First-principles data

Calculations on SnTa$_4$C$_2$P (P$\bar{6}$m2) with r²SCAN yield a NN Ta–C separation of 2.18 Å, a NN Ta–P separation of 2.56 Å and a NN Ta–Sn separation of 2.97 Å.
With r²SCAN, we obtain for Ag3Ga3Al2 (C2/m) a NN Ag–Al separation of 2.63 Å and a NN Ag–Ga separation of 2.64 Å.
With r²SCAN, we obtain for K$_8$CmO$_6$ (R$\bar{3}$) a nearest-neighbour distance d(Cm–O) of 2.35 Å and a NN K–O separation of 2.54 Å.
With r²SCAN, we obtain for SnHfNa$_2$S$_4$ (P2/m) a NN Hf–S separation of 2.53 Å, a NN Na–S separation of 2.81 Å and a NN Sn–S separation of 2.81 Å.
With r²SCAN, we obtain for CaMgCuGe2 (I-4m2) a first-neighbor distance r(Ge–Ge) of 2.45 Å, a NN Cu–Ge separation of 2.59 Å, a NN Mg–Ge separation of 2.59 Å and a NN Ca–Ge separation of 3.20 Å.
Calculations on Al$_3$AuCa$_3$ (C2/m) with r²SCAN yield a NN Au–Al separation of 2.59 Å, a first-neighbor distance r(Al–Al) of 2.62 Å, a NN Ca–Au separation of 3.16 Å and a NN Ca–Al separation of 3.20 Å.
With r2SCAN+rVV10, we obtain for C$_5$H$_{14}$Cl$_4$N$_3$Sb (P$\bar{1}$) a NN N–H separation of 1.01 Å, a NN H–C separation of 1.09 Å, a NN N–C separation of 1.33 Å, a NN Sb–Cl separation of 2.40 Å and a NN H–Cl separation of 2.53 Å.
With r²SCAN, we obtain for SnCuAs$_2$ (I$\bar{4}$2d) a NN Cu–As separation of 2.36 Å and a NN Sn–As separation of 2.64 Å.
Calculations on Tb$_5$As$_2$O$_{10}$Cl (C2/m) with r²SCAN yield a NN As–O separation of 1.76 Å, a NN Tb–O separation of 2.21 Å and a NN As–Cl separation of 3.09 Å.
Calculations on Sc3ZrMn8 (P1) with r²SCAN yield a first-neighbor distance r(Mn–Mn) of 2.55 Å, a NN Zr–Mn separation of 2.96 Å and a NN Sc–Mn separation of 2.97 Å.
Calculations on PuU$_2$Tl$_3$Se$_6$ (C2/m) with r2SCAN+rVV10 yield a NN U–Se separation of 2.93 Å, a NN Pu–Se separation of 2.94 Å and a NN Tl–Se separation of 3.30 Å.
Calculations on Fe3O2F4 (Cmmm) with r2SCAN+U yield a NN Fe–O separation of 1.92 Å and a NN Fe–F separation of 1.94 Å.
Calculations on Ag$_2$SrGe$_2$ (I4/mmm) with r²SCAN yield a first-neighbor distance r(Ge–Ge) of 2.45 Å, a NN Ag–Ge separation of 2.67 Å and a NN Sr–Ge separation of 3.39 Å.
Calculations on MoW$_5$Ta$_6$ (Immm) with r²SCAN yield a NN Ta–Mo separation of 2.79 Å and a NN Ta–W separation of 2.79 Å.
Calculations on Ba$_6$P$_2$Br$_3$Cl (C2/m) with r2SCAN+rVV10 yield a NN Ba–P separation of 3.06 Å, a NN Ba–Cl separation of 3.22 Å and a NN Ba–Br separation of 3.33 Å.
Calculations on Rb2TcClF5 (I4mm) with r²SCAN yield a NN Tc–F separation of 1.94 Å, a NN Tc–Cl separation of 2.35 Å and a NN Rb–F separation of 3.11 Å.
Calculations on Ba3SrSb2 (Immm) with r2SCAN+rVV10 yield a NN Ba–Sb separation of 3.51 Å and a NN Sr–Sb separation of 3.56 Å.
With r²SCAN, we obtain for SnZn$_3$Ca$_2$ (Fmmm) a first-neighbor distance r(Zn–Zn) of 2.54 Å, a NN Zn–Sn separation of 2.71 Å, a NN Ca–Zn separation of 3.14 Å and a NN Ca–Sn separation of 3.23 Å.
With r²SCAN, we obtain for PuRbCs$_2$O$_5$ (Immm) a NN Pu–O separation of 1.93 Å, a NN Cs–O separation of 3.03 Å and a NN Rb–O separation of 3.18 Å.
Calculations on V$_3$Hg$_2$Br$_8$ (C2/m) with r2SCAN+U+rVV10 yield a NN V–Br separation of 2.52 Å and a NN Hg–Br separation of 3.63 Å.
Calculations on CoFeW (Imma) with r²SCAN yield a NN Fe–Co separation of 2.36 Å, a first-neighbor distance r(Fe–Fe) of 2.36 Å and a NN W–Fe separation of 2.75 Å.
With r²SCAN, we obtain for Hf$_4$GeC$_2$ (Cmcm) a NN Hf–C separation of 2.26 Å and a NN Hf–Ge separation of 2.66 Å.
Calculations on InNa$_2$RbBr$_4$ (P2/m) with r2SCAN+rVV10 yield a NN Na–Br separation of 2.97 Å, a NN In–Br separation of 3.30 Å and a NN Rb–Br separation of 3.34 Å.
With r2SCAN+rVV10, we obtain for Ba$_6$Ge$_2$NF (P2$_1$/c) a NN Ba–N separation of 2.69 Å, a NN Ba–F separation of 2.85 Å and a NN Ba–Ge separation of 3.31 Å.
Calculations on Au$_2$Ba$_3$Sb$_2$ (C2/m) with r2SCAN+rVV10 yield a first-neighbor distance r(Au–Au) of 2.84 Å, a NN Au–Sb separation of 2.95 Å and a NN Ba–Au separation of 3.27 Å.
With r2SCAN+rVV10, we obtain for YLuTe$_3$ (C2) a NN Lu–Te separation of 3.01 Å and a NN Y–Te separation of 3.04 Å.
Calculations on PuAcRb$_2$S$_4$ (P2/m) with r2SCAN+rVV10 yield a NN Pu–S separation of 2.84 Å, a NN Ac–S separation of 2.98 Å and a NN Rb–S separation of 3.31 Å.
Calculations on Ca$_3$Cs$_2$F$_8$ (C2/m) with r²SCAN yield a NN Ca–F separation of 2.23 Å and a NN Cs–F separation of 2.89 Å.
With r2SCAN+U, we obtain for WSnFeO$_6$ (C2/c) a NN W–O separation of 1.90 Å, a NN Fe–O separation of 2.05 Å and a NN Sn–O separation of 2.06 Å.
Calculations on Rb2LiPS4 (P-1) with r2SCAN+rVV10 yield a NN P–S separation of 2.03 Å, a NN Li–S separation of 2.40 Å and a NN Rb–S separation of 3.23 Å.
Calculations on Ti$_2$I$_3$Cl (Pmn2$_1$) with r2SCAN+U+rVV10 yield a NN Ti–Cl separation of 2.59 Å and a NN Ti–I separation of 2.91 Å.
Calculations on VNb$_3$Mn$_2$O$_{12}$ (Pc) with r2SCAN+U yield a NN V–O separation of 1.66 Å, a NN Nb–O separation of 1.80 Å and a NN Mn–O separation of 2.11 Å.